Calculated properties

Ge(100)-(2×1) with one OH and one H per dimer, all OH on the same side of the dimer row, reaction O-H* + AlMe3 → O-AlMe2* + CH4 (first ligand exchange), 1.28 nm² cell | r2SCAN+rVV10 (remark: this method missed its lab check on barriers) | activation energy with respect to the adsorbed reactant 0.82 eV | E$_{TS}$ relative to separated reactants -0.68 eV | E$_{a}$,rev (from adsorbed products) 2.03 eV
protolytic cleavage of a ligand from Sn(CH$_{3}$)$_{4}$ by CH$_{3}$C(O)OH yielding Sn(CH$_{3}$C(O)O)(CH$_{3}$)$_{3}$ and CH$_{4}$ in the gas phase | ωB97X-D3(BJ) | S(TS) − S(separated reactants) at 298 K and 1 bar on the singlet spin surface -166.1 J/(mol K) | ZPE contribution to ΔH‡ relative to the separated reactants on the singlet surface -6.4 kJ mol⁻¹
amorphous phase of In-Ga-Zn-O with 3:1:1 cation stoichiometry, O atom (bonded to 2 In and 1 Ga; 3.96 Å from the defect) at an O vacancy with one H 2.1 Å away (charge -1; as H on metal; the missing O was bonded to 1 In and 3 Zn; the metals nearest to the vacant site are Zn at 1.6 Å, Zn at 1.9 Å, In at 2.0 Å, Zn at 2.7 Å and Zn at 3.3 Å) | LAK on r2SCAN geometries (remark: such values missed their lab check; a learned potential made the glass; it may ionize in a larger cell; metals trap two of the electrons, and in HSE06 such forms are almost never as stable as charge +1) | C_Q(¹⁷O) 2.87 MHz
GaAs, As–B defect pair (As$_\text{Ga}$–B$_\text{Ga}$), in its lowest form at each charge | HSE06 | ΔE^f (q = +2, E$_{F}$ = E$_{v}$, hydrostatic, ΔV/V$_{0}$ = -1.5%) -110 meV | ΔE^f (q = +2, E$_{F}$ = E$_{v}$, hydrostatic, ΔV/V$_{0}$ = +1.5%) 104 meV | E$_{f}$(ε) − E$_{f}$(0) for charge state q = +2 with E$_{F}$ at the VBM, biaxial strain ε = -2% in the (001) plane, most favorable orientation -22 meV | E$_{f}$(ε) − E$_{f}$(0) for charge state q = +2 with E$_{F}$ at the VBM, biaxial strain ε = +2% in the (001) plane, most favorable orientation 426 meV | change in defect formation energy at -1% strain under uniaxial stress along [110] for charge state +2, most favorable orientation, Fermi level at the VBM 74 meV | change in defect formation energy at +1% strain under uniaxial stress along [110] for charge state +2, most favorable orientation, Fermi level at the VBM 104 meV
AlSb, Au interstitial (Au$_\text{i}$), with the pure elements as reservoirs | HSE06 (remark: a lower state may be missing; not checked against measurements) | defect formation energy E^f for a mid-gap Fermi level 1.50 eV | equilibrium charge state for a mid-gap Fermi level 1 e | ΔE$_{f}$(q = +1) with the Fermi energy at the VBM 0.62 eV | ΔE$_{f}$(q = -1) with the Fermi energy at the VBM 2.63 eV
GaP, substitutional Sb on the Ga site (Sb$_\text{Ga}$), in its lowest form at each charge | r²SCAN (remark: not checked against measurements) | V$_{rel}$ (q = +2, E$_{F}$ = VBM) 14.3 Å3 | trace of the relaxation volume tensor for q = +2, E$_{F}$ at the CBM 8.2 Å3 | linear strain dependence of the formation energy under in-plane biaxial tension on (001), defect charge +2, Fermi level pinned at the valence band edge -90 meV/% | dE_f/dε (uniaxial stress ∥ [110], tensile ε > 0, q = +2, E$_{F}$ = E$_{VBM}$) -44 meV/%
the gas-phase dissociation BCl2(hfac)⁻ → BCl(hfac) + Cl⁻, hfac: hexafluoroacetylacetonato | ωB97M-V//ωB97X-D3(BJ) (remark: not checked against measurements) | 0 K dissociation energy 2.05 eV
MoSi$_{2}$ [I4/mmm, #139], suspended (101)-oriented film, 1.19 nm in thickness,, 12 atomic layers, both faces Si-terminated and cut 0.99 Å above the next Mo layer, with 7.4 O atoms/nm² adsorbed in an ordered layer on the top face, 300 K, current along [010] | r²SCAN (remark: not checked against measurements) | ballistic electrical conductance per unit transverse length 6.82 G₀/nm | G$_{ballistic}$/A 0.446 ×10¹⁵ S/m² | area-normalized ballistic conductance relative to bulk 4.12 | bulk-normalized conductivity (CRTA, same τ as bulk) 2.31 | ballistic conductance normalised by that of the bare film for the same transport direction 0.914
wurtzite ZnO, clean (10$\bar{1}$0) surface, ordered monolayer of the carboxylic acid C8H8O2 (R-COOH → RCOO* + H*, R = benzyl, H* on a surface anion) | r2SCAN+rVV10 on rev-vdW-DF2 geometries (remark: not checked against measurements; a small difference, which magnifies errors) | ΔE$_{rxn}$ per additional molecule for a coverage change from 2.39 to 2.98 nm⁻² (exothermic if negative) -2.1 eV | ΔE$_{rxn}$ per additional molecule for a coverage change from 2.98 to 3.98 nm⁻² (exothermic if negative) -2.0 eV
c-BN, vacancy–H defect pair (V$_\text{N}$–H$_\text{i}$), charge 0, C3v symmetry, local vibrational mode: the only one, mainly a stretch of B-H | r²SCAN | 1D anharmonic fundamental frequency along this mode 3140 1/cm | first overtone ν$_{02}$ (anharmonic) 6182 1/cm | anharmonically corrected fundamental band position after H-to-D exchange 2320 1/cm | hydrogen-to-deuterium ratio of anharmonic vibrational wavenumbers 1.353 | anharmonic frequency shift relative to the harmonic value -2.9 %
bare monoclinic HfO2(-111), etch step *HfCl + HCl(g) → *HfCl-Cl + H (on 1 O), where Cl is shared with Hf (HCl splitting its H-Cl bond; once the site has reacted with 1 HCl), 1.31 nm² cell | r2SCAN+rVV10 (remark: the saddle covers only a later part of the step) | interatomic Hf-Cl distance in the activated complex (bond made by the reaction) 2.75 Å | Cl-H separation at the saddle point (bond broken in the reaction) 2.20 Å | ω$_{imag}$ at the TS, lower bound on its absolute value 33 1/cm
bare Mo(110), band of the C-O stretch of O bonded to C and two Mo (the lower in wavenumber of 2 such; one mode per cell) at the reacting site after the step W(CO)6 → W(CO)5* + CO*, 1.1 nm² cell | rev-vdW-DF2 (remark: not checked against measurements; the product may have lower forms) | IR intensity per cell with the field normal to the surface 1.1 km/mol
gas-phase abstraction Ru(cod)(CO)3 + O → Ru(cyclo[CH2CH2CHCHCH2CHCHCH])(CO)3 + OH, cod: 1,5-cyclooctadiene | transition-state theory with Eckart tunneling on r2SCAN-D4//ωB97X-D3(BJ) (remark: not checked against measurements; in ωB97M-V at 300 °C it's limited by collisions, so only an upper bound; overstated, as the saddle lies below the reactants; the pair may be trapped as a complex) | log10 of the high-pressure-limit rate constant (cm³ molecule⁻¹ s⁻¹) at 100 °C -9.2 | log10 of the high-pressure-limit rate constant (cm³ molecule⁻¹ s⁻¹) at 200 °C -9.2 | log10 of the high-pressure-limit rate constant (cm³ molecule⁻¹ s⁻¹) at 300 °C -9.2 | log10 of the high-pressure-limit rate constant (cm³ molecule⁻¹ s⁻¹) at 400 °C -9.1
diffusion of Co along the fcc Rh Σ5 (310)[001] symmetric tilt GB | RPBE (remark: the same calculation in r2SCAN missed its lab check) | energy of substitutional Co above the most favourable Co configuration there 0.00 eV | energy of substitutional Co paired with an Rh-site vacancy, relative to the lowest-energy Co state there 1.22 eV | energy penalty for Co as an interstitial or interstitialcy relative to its most stable state there 0.46 eV
Al$_{2}$SbAs [P$\bar{4}$m2, #115], W interstitial (W$_\text{i}$), an ordered alloy | r2SCAN+rVV10 with HSE06 band edges (remark: a lower state may be missing; a further charge may be stable) | lowest stable charge state 0.00 e
GaN, B–Ga defect pair (B$_\text{Ga}$–Ga$_\text{i}$), charge 0, Cs symmetry | PBEsol at r2SCAN's lattice | bond length r(B–N) in the defect centre 1.327 Å
extra W atom at an interstitial site inside free-standing monolayer WSi$_{2}$N$_{4}$ | rev-vdW-DF2 | thermodynamically stable charge state with the Fermi level at mid-gap 0.00 e
missing oxygen atom near the interface of o-HfO$_{2}$(100) on a-SiO$_{2}$, 1.8 Å into the orthorhombic HfO2 from interface 1, at a site bonded to 3 Hf, Fermi level at the VBM of orthorhombic HfO2, against O2 molecules | HISS (remark: one site in one model; the defect moves or rebonds away from this site; not checked against measurements) | defect formation energy in charge state +2 -4.53 eV
ZnTe, substitutional Sb on the Zn site (Sb$_\text{Zn}$), in its lowest form at each charge | HSE06 (remark: not checked against measurements) | ΔE^f (q = +2, E$_{F}$ = E$_{v}$, hydrostatic, ΔV/V$_{0}$ = -1.5%) 141 meV | ΔE^f (q = +2, E$_{F}$ = E$_{v}$, hydrostatic, ΔV/V$_{0}$ = +1.5%) -137 meV | E$_{f}$(ε) − E$_{f}$(0) for charge state q = +2 with E$_{F}$ at the VBM, biaxial strain ε = -2% in the (001) plane, most favorable orientation 286 meV | E$_{f}$(ε) − E$_{f}$(0) for charge state q = +2 with E$_{F}$ at the VBM, biaxial strain ε = +2% in the (001) plane, most favorable orientation 19 meV | change in defect formation energy at -1% strain under uniaxial stress along [110] for charge state +2, most favorable orientation, Fermi level at the VBM 136 meV | change in defect formation energy at +1% strain under uniaxial stress along [110] for charge state +2, most favorable orientation, Fermi level at the VBM 5 meV
bare, unpassivated (111) Cu$_{2}$O, surface Cu atom (bonded to 2 H and O, and to B of the adsorbate; 0.5 Å below the adsorbate-free surface's top heavy atom) beside reacted B2H6 (rearranged), coverage 0.81 per nm² | PBEsol ΔSCF on r2SCAN+rVV10 geometries (remark: its lab check passed, but had no case like this; another termination may be more stable; the surface is metastable, as it has a lower form; includes a rearrangement of the slab; its calibration, in a metal, may not carry over; other products may be lower; less sure for a transition metal in a compound) | E$_{B}$(Cu 2p3/2) (adsorbate-free surface E$_{vac}$ = 0, calibrated to one experimental line) 937.90 eV
rutile SnO2 [P42/mnm], Mn on Sn's site, net spin 4 μB at charge +1 and 3 μB at charge 0 | DD-r2SCAN (remark: such barriers missed their lab check, and real ones can be far lower) | E$_{b}$,n (classical, CC diagram, q = +1 before capture) 0.69 eV
aqueous-phase scission of the zirconium–oxygen bond in Zr(OH)$_{3}$-OZr(OH)$_{3}$ (a molecular model for ZrO$_{2}$) by HF, 6 further explicit waters, etchant at 1 mol/L, a path on which the metal first binds the new group | r2SCAN-D4/SMD//B3LYP-D4 (remark: this method missed its lab check; includes the metal's uptake of water; the metal may hold too few waters; forms with a further bridge, which can be much lower, were left out) | G(INT3) − G(separated reactants) at 25 °C with the bond intact and a new non-water group bound to the metal -97.5 kJ mol⁻¹ | ΔG$_{PC}$ relative to isolated reactants (T = 25 °C) -116.8 kJ mol⁻¹
amorphous In-Ga-O with In:Ga = 2:1, Ga atom (bonded to 5 O; 3.78 Å from the defect) at interstitial H (charge +1; as a hydroxyl; nearest metals Ga at 2.4 Å, In at 2.6 Å, Ga at 2.7 Å, In at 2.7 Å and Ga at 2.8 Å) | HSE06 on r2SCAN geometries (remark: such values missed their lab check; a learned potential made the glass) | ⁷¹Ga quadrupolar coupling constant C_Q 8.4 MHz
Au segregated to a substitutional site at the Σ5 (310)[001] STGB in fcc Cu, one Au atom per 0.20 nm² of boundary, pulled along its normal at 0 K with the lateral lattice held, 40-site bicrystal 3.6 Å across at its narrowest with boundaries 12 Å apart, strain counted from the clean bicrystal's length, tension positive | RPBE | axial stress at an applied strain of 16.5% 12.7 GPa | axial stress at an applied strain of 17.25% 12.9 GPa